formula & space group & case & functional & result \\
\hline
cubic ScMoV$_4$ intermetallic & #216 & constrained to the ScMoCr$_4$ lattice & DFT-LDA & DOS near E$_F$ (about ±0.2 eV) 1.575 states/eV per atom \\
hexagonal ZrCuSn intermetallic & #186 & (0001) in-plane biaxial strain of +1.5% & r²SCAN & E$_{strain}$ 5.851 meV/atom; mean in-plane normal stress in the tension-positive convention 3.351 GPa \\